{"compound": "Zr₃TaC₂N₂", "space_group": "#166", "method": "DFT (r2SCAN)", "enthalpy of formation [eV atom⁻¹]": -1.46}
{"compound": "strontium titanium oxide", "space_group": "#148", "experiment": "SrTiO3 (Pm-3m): formation enthalpy -1672.4 kJ/mol (298 K)", "method": "MACE-MPA-0 (machine-learned potential)", "enthalpy of formation [eV atom⁻¹]": -3.20}
{"compound": "Ti₂CuSn", "space_group": "#123", "method": "SevenNet-l3i5 (machine-learned potential)", "enthalpy of formation [eV atom⁻¹]": -0.25}
{"compound": "InGaAlAs3", "space_group": "P3m1", "method": "PET-MAD-S 1.6+D3(BJ) (machine-learned potential)", "enthalpy of formation [eV atom⁻¹]": -0.45}
{"compound": "Al₂Y", "space_group": "#139", "experiment": "Al2Y (Fd-3m): formation enthalpy -151 kJ/mol, or -0.523 eV/atom (298 K)", "method": "PET-OMAD-S (machine-learned potential)", "enthalpy of formation [eV atom⁻¹]": -0.28}
{"compound": "Mg₂CdN₂", "space_group": "#139", "method": "PET-OMat-S (machine-learned potential)", "enthalpy of formation [eV atom⁻¹]": -0.33}
{"compound": "elpasolite Cs₂KAlF₆", "method": "DFT (PBEsol)", "enthalpy of formation [eV atom⁻¹]": -3.22}
{"compound": "Mo₆IrPt", "space_group": "#200", "method": "DFT (LDA)", "enthalpy of formation [eV atom⁻¹]": -0.11}
{"compound": "Pb₃Sn₂SeTe₄", "space_group": "#160", "method": "DFT (r2SCAN)", "remark": "doubtful: it includes the strain energy of another functional's geometry", "enthalpy of formation [eV atom⁻¹]": -0.43}
{"compound": "Ti3Nb3Al2C4", "space_group": "P-3m1", "method": "optB86b-vdW", "enthalpy of formation [eV atom⁻¹]": -0.72}
{"compound": "L21 Co₂MnTi", "method": "DFT (LDA)", "enthalpy of formation [eV atom⁻¹]": -0.22}
{"compound": "Cs3SO4H", "space_group": "P-43m", "method": "DFT (r2SCAN)", "enthalpy of formation [eV atom⁻¹]": -1.61}
{"compound": "LaY2In3", "space_group": "P4/mmm", "method": "hybrid DFT (HSE06)", "remark": "doubtful: it includes the strain energy of another functional's geometry", "enthalpy of formation [eV atom⁻¹]": -0.62}
{"compound": "SrPbCl₄", "space_group": "#123", "method": "DFT (LDA)", "enthalpy of formation [eV atom⁻¹]": -2.04}
{"compound": "calcium thiosilicate", "space_group": "#40", "method": "DFT (LDA)", "remark": "doubtful: it includes the strain energy of another functional's geometry", "enthalpy of formation [eV atom⁻¹]": -1.66}
{"compound": "La₂CuSiAl₆", "space_group": "#99", "method": "DFT (PBEsol)", "enthalpy of formation [eV atom⁻¹]": -0.43}
{"compound": "Rb₂PtS₂", "space_group": "#71", "method": "optB86b-vdW", "remark": "doubtful: it includes the strain energy of another functional's geometry", "enthalpy of formation [eV atom⁻¹]": -1.06}
{"compound": "Zn₂SnSiSb₂P₂", "space_group": "#1", "method": "PBEsol+D3(BJ)", "enthalpy of formation [eV atom⁻¹]": -0.04}
{"compound": "LuRhH₆", "space_group": "#166", "method": "SevenNet-0 (machine-learned potential)", "enthalpy of formation [eV atom⁻¹]": -0.37}
{"compound": "inverse perovskite rubidium auride oxide", "method": "DFT (r2SCAN)", "enthalpy of formation [eV atom⁻¹]": -0.78}
{"compound": "SnHfO₄", "space_group": "#47", "method": "hybrid DFT (HSE06)", "enthalpy of formation [eV atom⁻¹]": -2.64}
{"compound": "Ti₃RhCo₂", "space_group": "#123", "method": "BLYP", "remark": "doubtful: it includes the strain energy of another functional's geometry", "enthalpy of formation [eV atom⁻¹]": -0.49}
{"compound": "InGa3N4", "space_group": "R3m", "method": "PET-OMat-S (machine-learned potential)", "enthalpy of formation [eV atom⁻¹]": -0.32}
{"compound": "CoPtNi", "space_group": "#44", "method": "PET-OMat-S (machine-learned potential)", "enthalpy of formation [eV atom⁻¹]": -0.08}
{"compound": "InGaPAs", "space_group": "#25", "method": "DFT (PBEsol)", "enthalpy of formation [eV atom⁻¹]": -0.26}
{"compound": "CaAuNiGe₂", "space_group": "#119", "method": "r²SCAN+rVV10", "enthalpy of formation [eV atom⁻¹]": -0.45}
{"compound": "selenium(IV) oxide", "space_group": "#40", "experiment": "SeO2 (P42/mbc): formation enthalpy -225 kJ/mol (298 K)", "method": "hybrid DFT (HSE06)", "remark": "doubtful: it includes the strain energy of another functional's geometry", "enthalpy of formation [eV atom⁻¹]": -0.59}
{"compound": "NaLiK₂S₂", "space_group": "#5", "method": "PBEsol+D3(BJ)", "remark": "doubtful: it includes the strain energy of another functional's geometry", "enthalpy of formation [eV atom⁻¹]": -1.11}
{"compound": "FeGaSi", "space_group": "#216", "method": "RPA@PBEsol", "remark": "doubtful: it includes the strain energy of another functional's geometry", "enthalpy of formation [eV atom⁻¹]": 0.03}
{"compound": "Ga2Al2PSb3", "space_group": "R3m", "method": "MS-B86bl", "enthalpy of formation [eV atom⁻¹]": -0.17}
{"compound": "TaIrGe", "space_group": "F-43m", "method": "DFT (PBEsol)", "enthalpy of formation [eV atom⁻¹]": -0.59}
{"compound": "PbCd₅Se₆", "space_group": "#12", "method": "DFT (r2SCAN)", "enthalpy of formation [eV atom⁻¹]": -0.67}